Calculated properties

formula	symmetry	system	functional	remark	ΔE_sub [eV]
Sc4As3Te	Cmmm	Lu substituting for Sc (next to 5 As and 1 Te), 1 in 16	DFT (r2SCAN)	-	-0.15
Cr2Co3Ni3	Pmmm	Mn substituting for Ni (next to 6 Co, 4 Cr and 2 Ni), 1 in 12	DFT (r2SCAN)	doubtful: the cells may be in different spin or electronic states, so their differences needn't come from the stated change	0.66
chalcopyrite silver aluminium selenide	#122	Pb dopant on an Al site (PbAl), 1 in 10	BLYP	doubtful: it includes the strain energy of another functional's geometry	2.23
rhombohedral BaPb2C2O6F2	#166	In dopant on a Pb site (InPb), 1 in 8	rVV10	-	1.16